Calculated properties

monoclinic Ca4Al2Si2O11 [C2], calculated at 600 K by DFT (r2SCAN) → third-order anharmonic force in classically sampled thermal configurations as a percent of the harmonic force 19, four-phonon percentage of the total scattering rate of heat-carrying phonons 22, Wigner coherence term as a percentage of total κL 51
tetragonal copper magnesium tin sulfide [I-42m], calculated at 300 K by DFT (r2SCAN) → third-order anharmonic force in classically sampled thermal configurations as a percent of the harmonic force 22, four-phonon percentage of the total scattering rate of heat-carrying phonons 17, Wigner coherence term as a percentage of total κL 2